DFT results

Formula & Symmetry & System & Functional & Remark & Photon energy at which absorption reaches 1 per μm [eV] \\
\hline
MoNbO4 & P-421m, tetragonal & gap: HSE06, wavelength: 633, thickness: 200 & r2SCAN+U with independent particles and HSE06's gap, where absorption reaches 1 per μm & by direct transitions alone, 0.04 eV above the indirect gap & 1.70 \\
alpha-Hg2MoO4 & C2/c & - & r2SCAN with independent particles and HSE06's gap, where absorption reaches 1 per μm & by direct transitions alone, 0.15 eV above the indirect gap & 3.07 \\
rutile (TiO2) & - & gap: own, wavelength: 589, thickness: 500 & r2SCAN with independent particles and r2SCAN's gap, where absorption reaches 1 per μm & 0.53 eV above the gap & 2.75 \\
YSiHBrF3 & P2/m & - & r2SCAN with independent particles and HSE06's gap, where absorption reaches 1 per μm & - & 3.32 \\
Ga3B17N18 & Amm2, orthorhombic & - & r2SCAN with independent particles and HSE06's gap, where absorption reaches 1 per μm & by direct transitions alone, 0.06 eV above the indirect gap & 3.43 \\
FeMgLuO4 & R3m, rhombohedral & gap: HSE06, wavelength: 193, thickness: 500 & r2SCAN+U with independent particles and HSE06's gap, where absorption reaches 1 per μm & - & 3.03 \\
InS9 & R-3, rhombohedral & gap: HSE06, wavelength: 589, thickness: 500 & r2SCAN with independent particles and HSE06's gap, where absorption reaches 1 per μm & by direct transitions alone, 0.26 eV above the indirect gap & 1.59 \\
Rh8Fe3CoO16 & P-4m2, tetragonal & gap: HSE06, wavelength: 496, thickness: 200 & r2SCAN+U with independent particles and HSE06's gap, where absorption reaches 1 per μm & by direct transitions alone, 0.08 eV above the indirect gap & 2.07 \\
Hf2O3Se & P21, monoclinic & gap: HSE06, wavelength: 589, thickness: 500 & r2SCAN+rVV10 with independent particles and HSE06's gap, where absorption reaches 1 per μm & by direct transitions alone, 0.16 eV above the indirect gap & 3.87 \\
CuSmO3 & R-3c, rhombohedral & - & r2SCAN+U with independent particles and r2SCAN+U's gap, where absorption reaches 1 per μm & by direct transitions alone, 0.28 eV above the indirect gap & 1.16 \\
LuMnO3 & Pnma & - & r2SCAN+U with independent particles and r2SCAN+U's gap, where absorption reaches 1 per μm & 0.79 eV above the gap & 1.33 \\
TaKSi2O7 & P4bm, tetragonal & gap: own, wavelength: 589, thickness: 500 & r2SCAN with independent particles and r2SCAN's gap, where absorption reaches 1 per μm & - & 4.82 \\
Rb2Te2 & Pbam & - & r2SCAN+rVV10 with independent particles and HSE06's gap, where absorption reaches 1 per μm & by direct transitions alone, 0.59 eV above the indirect gap & 2.23 \\
SnGaCsS4 & P2/c, monoclinic & - & r2SCAN+rVV10 with independent particles and HSE06's gap, where absorption reaches 1 per μm & by direct transitions alone, 0.37 eV above the indirect gap & 2.79 \\
TiVO3 & R32 & - & r2SCAN+U with independent particles and r2SCAN+U's gap, where absorption reaches 1 per μm & by direct transitions alone, 0.20 eV above the indirect gap & 0.98 \\
NbMg6O8 & Pmma, orthorhombic & gap: G0W0, wavelength: 589, thickness: 500 & r2SCAN with independent particles and G0W0's gap, where absorption reaches 1 per μm & by direct transitions alone, 0.29 eV above the indirect gap & 2.81 \\
Au3Pt9Zr9Y3Sb16 & R3m, rhombohedral & - & r2SCAN with independent particles and HSE06's gap, where absorption reaches 1 per μm & by direct transitions alone, 0.33 eV above the indirect gap & 0.58 \\
3R-FeCuO2 & - & - & r2SCAN+U with independent particles and r2SCAN+U's gap, where absorption reaches 1 per μm & by direct transitions alone, 0.15 eV above the indirect gap & 1.08 \\
WMo2O6 & P321 & - & r2SCAN+U with independent particles and r2SCAN+U's gap, where absorption reaches 1 per μm & by direct transitions alone, 0.13 eV above the indirect gap & 1.70 \\
Mg2BeP2 & P3m1 & - & r2SCAN with independent particles and G0W0's gap, where absorption reaches 1 per μm & by direct transitions alone, 1.35 eV above the indirect gap & 3.14 \\
TlCs2As3P4 & Cc, monoclinic & gap: HSE06, wavelength: 589, thickness: 500 & r2SCAN+rVV10 with independent particles and HSE06's gap, where absorption reaches 1 per μm & - & 2.12 \\
In3Ir4Sb3Te6 & R3 & gap: HSE06, wavelength: 589, thickness: 500 & r2SCAN with independent particles and HSE06's gap, where absorption reaches 1 per μm & by direct transitions alone, 0.05 eV above the indirect gap & 0.75 \\
MgP4Te & Pmn21, orthorhombic & - & r2SCAN+rVV10 with independent particles and HSE06's gap, where absorption reaches 1 per μm & by direct transitions alone, 0.09 eV above the indirect gap & 0.46 \\
DyCuO3 & Pnma & - & r2SCAN+U+rVV10 with independent particles and r2SCAN+U+rVV10's gap, where absorption reaches 1 per μm & by direct transitions alone, 0.15 eV above the indirect gap & 1.24 \\
CdKAs & P63/mmc, hexagonal & - & r2SCAN+rVV10 with independent particles and HSE06's gap, where absorption reaches 1 per μm & - & 0.56 \\
FeMoO3 & P-1 & - & r2SCAN+U with independent particles and r2SCAN+U's gap, where absorption reaches 1 per μm & - & 1.07 \\
SrSb2Te10 & C2221 & - & an independent-particle absorption spectrum (r2SCAN, shifted to HSE06's gap) & by direct transitions alone, 0.06 eV above the indirect gap & 1.00 \\
WVYLiO6 & P21, monoclinic & - & r2SCAN+U with independent particles and r2SCAN+U's gap, where absorption reaches 1 per μm & by direct transitions alone, 0.10 eV above the indirect gap & 1.21 \\
LiZn3AlO8H8Br4Cl2 & P1 & - & r2SCAN+rVV10 with independent particles and HSE06's gap, where absorption reaches 1 per μm & by direct transitions alone, 0.51 eV above the indirect gap & 3.21 \\
Cd3MgSi4P8 & Cc, monoclinic & gap: HSE06, wavelength: 589, thickness: 500 & r2SCAN with independent particles and HSE06's gap, where absorption reaches 1 per μm & by direct transitions alone, 0.46 eV above the indirect gap & 2.86 \\
PtSnSe & R3 & gap: HSE06, wavelength: 589, thickness: 500 & r2SCAN+rVV10 with independent particles and HSE06's gap, where absorption reaches 1 per μm & by direct transitions alone, 0.31 eV above the indirect gap & 1.20 \\
rutile-type ZrO2 & - & - & r2SCAN with independent particles and G0W0's gap, where absorption reaches 1 per μm & 0.71 eV above the gap & 6.35 \\